Computed values

W substituting for Nb in NbAs (space group I41md) (1 in 18) was studied in PBE (remark: doubtful: it includes the strain energy of another functional's geometry), where its substitution energy equals 1.57 eV. Within PBEsol, tetragonal Ti$_{5}$CoIn$_{2}$N$_{2}$ (space group I4/mmm) (remark: not the ground state) is found to have a density of states within about 0.4 eV of the Fermi level of 0.975 states/eV per atom, a spin polarisation near the Fermi level of -8.56 % and a largest spin moment on one atom of 0.587 μB.